Within B2GP-PLYP-D3(BJ)//ωB97X-D3(BJ), the EI fragmentation P(SH)3 + e⁻ → [SH]⁺ + P(SH)2 + 2e⁻ (gas phase) (remark: not checked against measurements) is found to have a thermodynamic energy threshold E_thr at 0 K of 12.82 eV. A vacancy–vacancy defect pair (VO–VHf) in HfSiO4 (I41/amd) (charge -3, spin 1/2, about Cs symmetry, nucleus: O with 1 Si at 1.58 Å and 1 Hf at 1.97 Å, 3.5 Å from the atom with the most spin, mean of 2 alike) was studied in HSE06 hybrid DFT, where its principal component of A(¹⁷O) with the smallest absolute value equals -2.13 MHz, its ¹⁷O HFC principal value Aii (second largest in magnitude) equals -2.19 MHz, its ¹⁷O HFC principal value Aii (greatest in magnitude) equals -6.11 MHz and its core contribution to the ¹⁷O Fermi contact term equals 0.85 MHz. Within DFT-LDA, TiO2:Ta (rutile, 4 Ta_Ti and 1 V_Ti in 16 formula units) (lowest arrangement found, stress-free, space group F222, the ideal rutile cell's axes a ≤ b, single domain at 0 K and fixed strain) (remark: the same calculation in r2SCAN+rVV10 missed its lab check; the rutile cell can't hold a distortion that may lower it; functionals disagree on whether it's polar; undoped rutile TiO2 comes out much too soft) is found to have a min. principal dielectric constant (static) of 107, an intermediate principal component of the diagonalized static dielectric tensor of 159 and an ε_static (largest eigenvalue) of 286. Within rev-vdW-DF2, surface-bound SiCl2SiCl3 on (10-11)-oriented hexagonal MoSi2 with silicon termination is found to have a Bader net charge Q_ads of -0.43 e, an adsorption-induced work function shift Δφ for a surface area of 1.07 nm² per adsorbate of 0.63 eV and a highest-frequency harmonic mode of the adsorbate of 555 1/cm. Within r²SCAN ΔSCF on r²SCAN+rVV10 geometries, a surface Si atom (bonded to H and 2 Si, and to O of the adsorbate; 0.2 Å above the adsorbate-free surface's top heavy atom) beside reacted N2O (split into N2 (with no bond to the surface) and O (on Si)) on Si(111) slab with every first-layer Si singly terminated by H (coverage 0.87 per nm²) (remark: other products may be lower) is found to have a BE(Si 2p3/2) relative to E_vac of the surface prior to adsorption (single-line experimental calibration) of 104.85 eV, a Si 2p3/2 chemical shift referenced to the substrate's own Si 2p3/2 line of 0.86 eV, a ΔBE_initial(Si 2p3/2) vs. substrate peak of 0.23 eV and a Si 2p3/2 final-state shift vs. the substrate line of 0.63 eV. Within rev-vdW-DF2, Br–Si bond scission of SiBr* to Br* + Si* over Mo(110) (remark: not checked against measurements) is found to have a ΔE_rxn (species adsorbed separately) of -1.03 eV. electron-impact ion-pair formation from gas-phase CuCl(OH2) producing CuCl⁻ and H2O⁺ was studied in B2GP-PLYP-D3(BJ)//ωB97X-D3(BJ) (remark: not checked against measurements), where its thermodynamic energy threshold E_thr at 0 K equals 12.38 eV. wurtzite-type AlN with zinc substituted on 16.7% and zirconium on 16.7% of the cation sites ((0001) film at +2% biaxial strain, one quasi-random Al32Zn8Zr8N48 cell) was studied in DFT-LDA (remark: the same calculation in r2SCAN+rVV10 missed its lab check), where its ion-clamped dielectric constant perpendicular to c equals 5.71 and its high-frequency dielectric constant parallel to the c axis equals 5.94. Within one-shot HSE06 on r²SCAN+rVV10 orbitals and geometries, a vacuum-separated HfO2 (001) slab containing 6 cation layers and constructed from the monoclinic structure (space group P21/c) (2×1 cell, bare, doped with 2 Al for Hf and 1 O vacancy per 53 Å² cell, dopants in the middle layers) (remark: not checked against measurements) is found to have a solution energy E_sol with respect to α-alumina and monoclinic HfO2 of 1.234 eV per Al. Within HSE06 hybrid DFT, a Hf atom (bonded to 6 O at 1.94 to 2.29 Å; 5.6 Å into the amorphous HfO2 from the interface) in a stack of HfO2/In-terminated InAs(001) (remark: one small model of the interface) is found to have an IAO atomic charge of hafnium in the electronic ground state of 1.50 e. a single Cu adatom at an A step (with a square microfacet) of Pt(111) was studied in transition-state theory on PBEsol (remark: the same calculation in r2SCAN+rVV10 missed its lab check on barriers), where its hop frequency per pathway for crossing the descending step at 25 °C equals 1.4e+07 s⁻¹, its hop frequency per pathway for crossing the descending step at 100 °C equals 1.6e+08 s⁻¹, its hop frequency per pathway for crossing the descending step at 250 °C equals 2.6e+09 s⁻¹ and its hop frequency per pathway for crossing the descending step at 400 °C equals 1.2e+10 s⁻¹. Substitutional calcium (CaW) in W (Im-3m) was studied in PBEsol + defect scattering theory (remark: spin-orbit coupling would change it), where its dilute-limit defect resistivity per at.% equals 5.86 μΩ cm per at.%. an isolated pair of neutral Ti and Fe atoms (lowest electronic state found, head-on collision, by centre-of-mass energy) was studied in scalar-relativistic CCSD(T) (remark: not checked against measurements), where its internuclear separation at closest approach for E = 30 eV equals 1.080 Å, its internuclear separation at closest approach for E = 100 eV equals 0.875 Å, its internuclear separation at closest approach for E = 300 eV equals 0.688 Å, its internuclear separation at closest approach for E = 1000 eV equals 0.507 Å and its internuclear separation at closest approach for E = 3000 eV equals 0.3411 Å. Within r²SCAN+rVV10, a free-standing (112) film of 8 cation layers cut from tetragonal (P42/nmc) ZrO2 (indexed on a 3.6 × 3.6 × 5.2 Å cell, with 3 × (O added as a peroxide) on each face per 37 Å² cell) (remark: not checked against measurements) is found to have a mean bond length of peroxide O bound to 3 cations (at the surface) of 2.18 Å and a mean Bader charge of peroxide O bound to 3 cations (at the surface) of -0.78 e. CF3 adsorbed on Ru(0001), with a full layer of H in fcc hollows (coverage 0.99 per nm², intact) was studied in rev-vdW-DF2 (remark: at best metastable, as a reacted form is lower in r2SCAN+rVV10), where its shortest C_ads–Ru_surf bond distance equals 2.17 Å. The mean line of the regular O atoms inside the amorphous HfO2 in a stack of HfO2 on SiO2/Si(001) was studied in HSE06 ΔSCF (remark: one small model of the interface; includes this model's interface dipole), where its O 1s BE shift (vs. mean line inside the a-SiO2 on top of the channel) equals -1.33 eV. an O vacancy near the SiO2/Si0.75Ge0.25(001) interface, with Si0.75Ge0.25 strained to Si (0.1 Å into the amorphous SiO2 from interface 1, total charge 0, reaction: Si-Si + H2 → Si-H + H-Si) was studied in HISS (remark: one path at one site in one model; not checked against measurements), where its formation energy of the initial state from the neutral site and gas-phase H2 equals 0.27 eV, its transition-state energy relative to the isolated neutral site and gas-phase H2 equals 2.57 eV and its FS energy referenced to the separated reactants, neutral site and gas-phase H2 equals -0.49 eV. a substitutional nitrogen pair on neighboring S sites in opposite sublayers of substrate-free monolayer MoS2 (2H phase) was studied in r²SCAN+rVV10 (remark: not checked against measurements), where its binding energy for neutral pair from neutral constituents (positive means attraction) equals 0.34 eV. Within harmonic transition-state theory on RPBE//rev-vdW-DF2, the CH2CCH* fragmentation step giving CH2C* + CH* on a θ-CuAl2(001) slab terminated by Al is found to have a log10 of the forward rate constant in s⁻¹ at 200 °C of -4.0, a log10 of the forward rate constant in s⁻¹ at 300 °C of -0.8, a log10 of the forward rate constant in s⁻¹ at 400 °C of 1.4 and a 300 °C reverse rate constant per site at unit coverages, log10(k/s⁻¹) of -1.1. the gas-phase dissociative electron attachment e⁻ + CCl2Br2 → CCl2Br⁻ + Br was studied in PBE0-D3(BJ)//ωB97X-D3(BJ) (remark: not checked against measurements), where its thermodynamic energy threshold E_thr at 0 K equals 0.20 eV. Within RPBE on r²SCAN+rVV10 geometries, single Ti atom on free-standing monolayer 1H-MoS2 with one S of the top layer substituted by O (remark: the same calculation in r2SCAN+rVV10 missed its lab check) is found to have an energy at the penetration transition state, referenced to the free atom of -0.12 eV and an energy at the top of the pass-through path measured from the adatom state on the pristine monolayer of 1.96 eV. A Ge atom (bonded to 2 Si at 2.38 to 2.39 Å and 2 Ge at 2.41 to 2.42 Å; 7.3 Å into the Si0.75Ge0.25 from the Si0.75Ge0.25/SiO2 interface at the channel's upper face) in a stack of HfO2/SiO2/Si0.75Ge0.25(001) (channel strained to Si) was studied in HSE06 ΔSCF (remark: atoms' shifts narrowly missed their lab check; one small model of the interface; the alloy is an ordered stand-in), where its EB − ⟨EB⟩ for Ge 2p (average taken inside the Si0.75Ge0.25) equals -0.01 eV. SrNiIn4 (Cmcm) (r2SCAN structure, axes a < c < b) was studied in DFT (PBEsol), where its ⟨vF⟩ equals 7.59 ×10⁵ m/s. Within r2SCAN meta-GGA, H bound to the O vacancy in RuO2 (P42/mnm) (H next to 3 Ru and 1 O, including the vacancy's formation, H taken from H2 gas, removed O referred to the pure element) (remark: not checked against measurements; run without spin, though r2SCAN would give the crystal moments) is found to have a solution energy E_sol excluding zero-point energy of 2.60 eV and an E_sol (with ZPE) of 2.65 eV. An yttrium vacancy defect (VY) in cubic Y2O3 (charge -2, spin 1/2, on the Y site with 6 O at a mean 2.28 Å, about C1 symmetry, nucleus: O with 4 Y at 2.27 to 2.37 Å, 2.76 Å from the atom with the most spin) was studied in HSE06 hybrid DFT (remark: this charge is never the stable one), where its ¹⁷O hyperfine coupling (Axx + Ayy + Azz)/3 equals -6.07 MHz, its anisotropic ¹⁷O hyperfine coupling constant b (A∥ = a + 2b) equals -7.37 MHz, its ¹⁷O nuclear quadrupole coupling e²Qq/h equals -0.54 MHz, its η_EFG equals 0.61, its net spin within the atom's Voronoi cell equals 0.040 electrons and its site-projected net spin of s character (PAW sphere) equals 0.001 electrons. An O atom (bonded to 1 In and 2 Ga at 1.81 to 2.26 Å) in amorphous InGaZnO4 of low density (4.75 g/cm³) (defect-free, quenched sample 1) was studied in r²SCAN with semicore states (remark: such values missed their lab check; a learned potential made the glass), where its ¹⁷O quadrupole coupling constant (C_Q) equals 5.40 MHz. The reaction C6H6N* + H2O → aniline + OH* at a full inhibitor layer of aniline (bound by aniline + OH* → C6H6N* + H2O; 3.6 per nm²) on native oxide of Co metal (wurtzite CoO(0001) model, 5.7 bridging OH groups per nm²) (1.40 nm² cell) was studied in r²SCAN+rVV10, where its length of the new O-Co bond in the product equals 2.03 Å. interstitial O in non-crystalline Ga-Zn oxide of metal ratio Ga:Zn = 1:5 (at a site where it rests at charge 0 as a peroxide ion, with O bonded to Zn at 1.97 Å, Zn at 2.26 Å, Zn at 2.31 Å, Zn at 2.35 Å, and O bonded to Zn at 2.01 Å, Zn at 2.16 Å, Fermi level at the conduction band minimum, against ½O2) was studied in HSE06 hybrid DFT (remark: a learned potential made the glass; not checked against measurements, and a related check on crystals missed; one site in one model), where its defect formation energy, q = 0 equals 0.62 eV and its defect formation energy, q = -2 equals -1.43 eV. perovskite (SrTiO3)_4 containing 1 substitutional Hf at Ti positions ((110) film clamped to the lattice of SrRuO3, space group P1) was studied in DD-PBE0 on r²SCAN+rVV10 geometries (remark: not checked against measurements; for one orientation of the dopants), where its calculated electronic band gap equals 3.88 eV. An O atom (bonded to 2 Ga and 1 Zn at 1.83 to 2.02 Å) in amorphous Ga-Zn oxide (Ga:Zn = 1:1) (defect-free, quenched sample 2) was studied in HSE06 on r²SCAN geometries (remark: such values missed their lab check; a learned potential made the glass), where its ¹⁷O quadrupole coupling constant (C_Q) equals 4.63 MHz. Within ωB97X-D3(BJ), gaseous Zr(CH2tBu)Cl3 (name: trichloro(neopentyl)zirconium) is found to have a r(Zr-C) (center to ligand) of 2.170 Å, a r(Zr-Cl) (center to ligand) of 2.333 Å, a min ∠C-Zr-Cl of 103 degrees, a largest ∠C–Zr–Cl of 110 degrees, a smallest Cl–Zr–Cl bond angle of 111 degrees and a max. bond angle Cl-Zr-Cl of 114 degrees. Within scalar-relativistic r²SCAN, a two-atom system of uncharged Fe and Os in free space (lowest electronic state found, positive if the Os end is positive) is found to have a μ at 0.3 Å separation of -0.76 D, a μ at 0.35 Å separation of -0.34 D, a μ at 0.4 Å separation of -1.65 D, a μ at 0.45 Å separation of -1.09 D, a μ at 0.5 Å separation of -0.76 D and a μ at 0.6 Å separation of 5.03 D.